First-principles data

rev-vdW-DF2 run on interstitial H in the subsurface of Al/Sc-terminated Al₃Sc(111), the most weakly bound atom of an adsorbed layer of 10.3 H atoms/nm² (9 per cell), with the others left on the surface, most stable site 2.15 to 4.3 Å deep finished: vibrational frequency of H in the fixed host (lowest of three modes) = 718 cm⁻¹, vibrational frequency of H in the fixed host (middle of three modes) = 1051 cm⁻¹, vibrational frequency of H in the fixed host (highest of three modes) = 1075 cm⁻¹
scalar-relativistic MP2 run on isolated Zr⁰–Rh⁰ atom pair, lowest electronic state found, spin-unrestricted (remark: unlike r2SCAN's) finished: net number of unpaired spins (0.45 Å apart) = 1, net number of unpaired spins (0.5 Å apart) = 1
HSE06 ΔSCF on r2SCAN geometries run on α-aluminum oxide, oxygen interstitial, charge 0, atom: O with 4 Al at 1.84 to 2.05 Å, 3.2 Å from the defect (remark: such values missed their lab check) finished: core-level O 1s binding-energy shift (relative to the perfect crystal) = -0.18 eV
r2SCAN ΔSCF on r2SCAN+rVV10 geometries run on (101) surface of α-cristobalite SiO₂ with a single-silanol density of 4.9 nm⁻², C atom (in C6H17N3Sn; bonded to 3 H and N; one of 5 alike) of the adsorbed product of the step O-Sn(NMe2)3* + H → O-Sn(NMe2)2(NMeCH2)* + H2 (earlier: Sn(NMe2)4 binds at O-H and loses NMe2 as HNMe2), coverage 0.61 per nm² (remark: not checked against measurements; the product may have lower forms) finished: core-level C 1s binding-energy shift (relative to C bonded to 3 H and N in gaseous Sn(NMe2)4) = 0.49 eV, initial-state part of the C 1s shift (relative to C bonded to 3 H and N in gaseous Sn(NMe2)4) = 1.11 eV, final-state (screening) part of the C 1s shift (relative to C bonded to 3 H and N in gaseous Sn(NMe2)4) = -0.62 eV
rev-vdW-DF2 with HSE06 band edges run on alpha-arsenic tritelluride, magnesium interstitial, with the pure elements as reservoirs (remark: a lower state may be missing; not checked against measurements) finished: formation energy with Fermi level in mid gap = -0.87 eV, most stable charge with Fermi level in mid gap = 2 e
PBE0-D3(BJ)//ωB97X-D3(BJ) run on gaseous RhCp(SMe2), name: (cyclopentadienyl)(dimethyl sulfide)rhodium (remark: not checked against measurements; lacks the spin-orbit correction) finished: anion vertical detachment energy = 0.94 eV
GGA-PBEsol run on Si(100)-(2×1) with the dangling bond of each dimer atom saturated by H, band of the bend of SiH bonded to three Si (10 modes per cell) at the reacting site before the step Si-H* + MoCl5 → Si-MoCl4* + HCl, 1.2 nm² cell (remark: not checked against measurements; rough, from few k-points) finished: infrared intensity (per cell, summed over both in-plane directions) = 2900 km/mol
r²SCAN run on amorphous mixed oxide of indium, gallium and zinc in the atomic proportions 3:1:2, Zn atom (bonded to 4 O; 3.60 Å from the defect) at an O vacancy (charge 0; the missing O was bonded to 1 In, 1 Ga and 2 Zn; nearest metals Ga at 1.7 Å, Zn at 1.8 Å, Zn at 1.9 Å, In at 2.6 Å and Ga at 3.3 Å) (remark: not checked against measurements; a learned potential made the glass; with the core hole its sign may differ) finished: initial-state Zn 1s binding-energy shift (relative to its element's mean in the defect-free film) = -0.20 eV, initial-state Zn 1s binding-energy shift (relative to the same atom without the defect) = 0.06 eV
ωB97M-V//PBE0-D3(BJ) run on the gas-phase reaction AgCl(thf) → AgCl + THF, thf: tetrahydrofuran (remark: not checked against measurements) finished: bond dissociation enthalpy at 298 K = 89.5 kJ/mol, Gibbs energy of reaction at 298 K and 1 bar = 48 kJ/mol, Gibbs energy of reaction at 500 K and 1 bar = 17 kJ/mol, Gibbs energy of reaction at 700 K and 1 bar = -13 kJ/mol
rev-vdW-DF2 run on reaction Ni(iPr-amd)* → Ni(CH3CH(CH3)NC(CH3)NC(CH3)CH3)* + H* on Ni-terminated δ-Ni2Si(100) (axes b < a < c), iPr-amd: N,N'-diisopropylacetamidinate finished: C-H distance in the transition state (breaking bond) = 1.55 Å, magnitude of the transition state's imaginary frequency (rigid slab) = 588 cm-1, net Bader charge on the adsorbate in the transition state = -0.26 e, zero-point correction to the forward barrier = -0.17 eV
r2SCAN+rVV10 run on NiAl(110) with a terrace Br coverage of 1.1 nm⁻², etch step *Al + *Br → AlBr(g) (the Al is an adatom, and takes Br from the terrace), 0.92 nm² cell finished: zero-point correction to the activation barrier = 0.00 eV, zero-point correction to the reaction energy (to the separated products) = -0.03 eV
HSE run on cubic indium(III) oxide, bromine-for-oxygen substitution, in its lowest form at each charge (remark: the supercell may bias an open shell's anisotropy; not checked against measurements) finished: transition level above the valence band top at a hydrostatic volume change of -1.5% (+3/+2) = 0.272 eV, transition level above the valence band top at a hydrostatic volume change of +1.5% (+3/+2) = 0.363 eV, transition level above the valence band top at -2% biaxial strain in the (001) plane in the most favourable orientation (+3/+2) = 0.204 eV, transition level above the valence band top at +2% biaxial strain in the (001) plane in the most favourable orientation (+3/+2) = 0.364 eV, transition level above the valence band top at -1% strain under uniaxial stress along [110] in the most favourable orientation (+3/+2) = 0.317 eV, transition level above the valence band top at +1% strain under uniaxial stress along [110] in the most favourable orientation (+3/+2) = 0.293 eV
transition-state theory on rev-vdW-DF2//r2SCAN+rVV10 run on a-Si₃N₄ surface at coverages of 4.3 nm⁻² for NH₂ and 4.3 nm⁻² for NH, etch step (*N)3Si(NH2) + HF(g) + H2O(g) → (*N)2SiF(NH2) + *NH + H2O(g) (HF breaking the Si-N back bond, with H2O as the proton's relay), at the Si that starts bonded to N at 1.72, N at 1.75, N at 1.77 and N at 1.77 Å, whose 1.77 Å bond breaks, 1.16 nm² cell (remark: r2SCAN+rVV10 missed its lab check on barriers; a lower path may exist; its edge-sharing tetrahedra may be unusually reactive; one patch of a glass that a learned potential made; one site of one small amorphous model; the surface is metastable, as it has a lower form) finished: log10 of the rate constant of crossing the barrier in s⁻¹ (from the adsorbed state, 25 °C) = -15.2, log10 of the rate constant of crossing the barrier in s⁻¹ (from the adsorbed state, 250 °C) = -2.9, log10 of the rate constant of crossing the barrier in s⁻¹ (from the adsorbed state, 600 °C) = 3.7
RPBE//r2SCAN+rVV10 run on pristine Mo(110), inhibitor layer of hexamethyldisilazane (bound by SiMe3(NHSiMe3) → SiC3H10N* + SiC3H9*), 1.54 nm² cell (remark: r2SCAN+rVV10 missed its lab check on layers' densities and losses) finished: saturation coverage (until sites run out or further molecules gain over 0.8 eV less than the first) = 1.3 molecules per nm²
r2SCAN on r2SCAN+rVV10 geometries run on bare Ru(0001) surface, C atom (in C2H6ClSi; bonded to 3 H and Si) of reacted SiMe2Cl2 (split into C2H6ClSi (on Ru) and Cl (on Ru)), coverage 0.99 per nm² (remark: other products may be lower) finished: Bader charge of C (ground state) = -0.71 e, Bader charge of C (with the core hole, counting its charge) = -1.39 e, adsorbate's gain of Bader electrons with the core hole (which overstates the charge transfer) = 0.67
r2SCAN ΔSCF on HSE06 geometries run on amorphous HfO2 on amorphous InGa3Zn2O8, O atom (bonded to 4 Hf at 2.11 to 2.33 Å; 6.0 Å into the amorphous HfO2 from the interface) in a stack (remark: atoms' shifts narrowly missed their lab check; one small model of the interface; includes this model's interface dipole) finished: core-level O 1s binding-energy shift (relative to the mean line inside the amorphous InGa3Zn2O8) = -1.10 eV
r2SCAN+rVV10 run on (1̄11)-oriented monoclinic HfO₂ after surface hydroxylation (2.3 × 10¹⁴ terminal and 2.3 × 10¹⁴ bridging OH groups/cm²), O atom (in C3H5O2; bonded to C, and to Hf of the surface; one of 2 alike) of reacted EtCOOH (split into C3H5O2 (on Hf) and H (on O)), coverage 0.76 per nm² (remark: other products may be lower) finished: bond length O-C = 1.26 Å, bond length O-Hf (to the surface) = 2.20 Å, height above the adsorbate-free surface's top heavy atom = 0.3 Å
r²SCAN run on S substituting for Ru at the Σ5 (210)[001] symmetric tilt grain boundary in CsCl-type RuAl, substituting for Ru 1.5 Å from the boundary plane, one solute atom per 1.19 nm² (remark: not checked against measurements) finished: segregation energy from a substitutional site in bulk RuAl (negative if bound) = -0.43 eV
RPBE + transition-state theory with r2SCAN vibrations run on Al₂Y in Fd3̄m, cubic, 0.2 at.% excess Y (remark: the same calculation in r2SCAN missed its lab check on diffusion in compounds; a lower path may exist) finished: Arrhenius activation energy at 300 °C of the net-transport (not tracer) diffusivity of Y = 1.78 eV, log10 of the net-transport (not tracer) diffusivity of Y in cm²/s at 100 °C = -28.8, log10 of the net-transport (not tracer) diffusivity of Y in cm²/s at 300 °C = -20.4, log10 of the net-transport (not tracer) diffusivity of Y in cm²/s at 400 °C = -18.1
PBE0-D3(BJ) run on gas-phase reaction Ni(CO)3(thf) → Ni(CO)3 + THF, thf: tetrahydrofuran finished: Ni-O distance to the leaving ligand in the reactant = 2.164 Å, total Wiberg-Mayer bond order to the leaving ligand = 0.09, relaxed force constant of the bond that breaks = 46 N/m, Bader charge on the leaving ligand in the reactant = 0.05 e, electronic dissociation energy to unrelaxed fragments = 61 kJ/mol
r2SCAN+rVV10//rev-vdW-DF2 run on Mn(CO)₅I(s), molecular crystal, space group Cmcm, 2 formula units per primitive cell (remark: the same calculation in rev-vdW-DF2 missed its lab check on differences between like compounds; melting and decomposition are ignored) finished: log10 of the vapor pressure in Pa (-50 °C) = -2.7, log10 of the vapor pressure in Pa (0 °C) = 0.6, log10 of the vapor pressure in Pa (25 °C) = 1.9, log10 of the vapor pressure in Pa (50 °C) = 2.9, sublimation temperature at a vapor pressure of 1 Torr = 304 K
r²SCAN run on Mn substituting for Al at the Σ5 (310)[001] symmetric tilt grain boundary in CsCl-type RhAl, substituting for Al 1.3 Å from the boundary plane, one solute atom per 0.84 nm² (remark: not checked against measurements) finished: segregation energy from a substitutional site in bulk RhAl (negative if bound) = -0.01 eV
HISS run on fluorine interstitial (F_i) in amorphous In-Ga oxide with In:Ga = 1:1, at a site where it rests at charge -1 as a fluoride ion, with F bonded to In at 2.26 Å, In at 2.30 Å, Fermi level at the conduction band minimum, against ½F2 (remark: a learned potential made the glass; not checked against measurements; one site in one model) finished: formation energy (charge -1) = -3.35 eV
r²SCAN run on wurtzite GaN in P63mc, Be on Ga's site next to interstitial H, charge 0, C3v symmetry, atom: the defect's Be, with 3 N and 1 H as neighbours finished: on-site force constant (stiffest axis, with all other atoms held) = 14.4 eV/Å², on-site force constant (middle axis, with all other atoms held) = 14.1 eV/Å², on-site force constant (softest axis, with all other atoms held) = 9.08 eV/Å²
RPBE//rev-vdW-DF2 run on splitting of adsorbed Ta(NH₂)Br₂ into adsorbed Ta(NH₂)Br and one bromine adatom on the nitrogen-terminated (101̄1) plane of epsilon-phase TaN finished: activation barrier from the adsorbed reactant = 0.01 eV
GGA-PBEsol run on HfO₂ (polar orthorhombic, No. 29) doped with La and Ta on 12.5% and 12.5% of the cation sites respectively, stress-free, one quasi-random Hf24La4Ta4O64 cell, single domain, axis 1 the long one and 3 along the polarization as counted from fluorite (remark: not checked against measurements; the polar phase is strongly distorted) finished: piezoelectric constant e33 = -2.41 C/m², piezoelectric constant e31 = -2.43 C/m², piezoelectric constant e32 = -1.72 C/m², piezoelectric constant e15 = -0.42 C/m², piezoelectric constant e24 = 0.70 C/m²
r2SCAN ΔSCF run on amorphous ZrO2 between TiN(001) electrodes with 5.2 more O per nm², O atom (bonded to 1 Ti at 1.87 Å and 2 Zr at 2.14 to 2.25 Å; 2.0 Å into the amorphous ZrO2 from the electrode's outer plane) in a stack (remark: atoms' shifts narrowly missed their lab check; one small model of the interface; the oxide's binding energies are probably too high) finished: core-level O 1s binding energy (from the Fermi level, calibrated to one measured line) = 530.10 eV
r2SCAN+rVV10 run on F-doped Ir(111)/bilayer graphene coincidence interface, one solute atom per 0.83 nm², matched at 13:16 surface cells, rotated by 13.9°, graphene strained by -0.5% and -0.5% (remark: not checked against measurements; an idealized interface, with no sites tried inside the graphene) finished: free-surface segregation energy from a substitutional site in bulk Ir (negative if bound) (solute on the graphene fracture surface) = -2.50 eV
HSE06 on r2SCAN geometries run on amorphous InGaZnO₄, Zn atom (bonded to 4 O; 2.51 Å from the defect) at interstitial H (charge +1; as a hydroxyl; nearest metals Ga at 2.5 Å, Zn at 2.5 Å, Zn at 2.5 Å, Zn at 2.6 Å and Ga at 3.0 Å) (remark: such values missed their lab check; a learned potential made the glass) finished: quadrupole coupling C_Q of ⁶⁷Zn = 23.2 MHz
B3LYP-D4/C-PCM run on the aqueous cleavage of the Si-O bond of Si(OH)2F-OSiH3 (a cluster model of SiO2) by HF2⁻, 3 further explicit waters, etchant at 1 mol/L, associative path (remark: this method missed its lab check) finished: Gibbs energy rise at 25 °C (between the two points that set ωB97M-V's barrier) = 50.5 kJ/mol
TASK run on V_O + 2 H near the a-HfO₂/a-InGaZn₄O₇ interface, 5.4 Å into the amorphous HfO2 from interface 1 (remark: one site in one model; one charge is only metastable; the passivant doesn't stay bonded at the defect; the defect moves or rebonds away from this site; the same calculation in HSE06 missed its lab check) finished: transition level above valence band of amorphous InGaZn4O7 (+4/+2) = 2.27 eV
r2SCAN+rVV10//rev-vdW-DF2 run on SiCl₃ on Si-terminated Mo₅Si₃(110) (remark: the same calculation in rev-vdW-DF2 missed its lab check; some starts fell apart, so it may be short-lived) finished: formation energy (against HCl(g), SiH4(g) and H2(g)) = -3.62 eV